Computed values

compound; space group; method; calculated fundamental gap including spin–orbit effects [eV]; theoretical density [g/cm^3]; formation energy ΔEcp relative to the most competing phases [meV per atom]
TlCu23Ta8Se32; No. 111; r²SCANh; 1.21; 6.14; 37